Task: estimate the HSE result for a Hf interstitial defect (Hf_i) in diamond cubic elemental silicon [No. 227] (charge 0, spin 1, about C3v symmetry, nucleus: Si with 4 Si at 2.31 to 2.46 Å and 1 Hf at 2.52 Å, 2.52 Å from the atom with the most spin, mean of 3 alike) (remark: the ground state is unsure; sensitive to the k-mesh).
Answer: net spin on the atom (in its Voronoi cell) 0.053 electrons, net s spin on the atom (in its PAW sphere) 0.002 electrons, net p spin on the atom (in its PAW sphere) -0.005 electrons and net d spin on the atom (in its PAW sphere) 0.012 electrons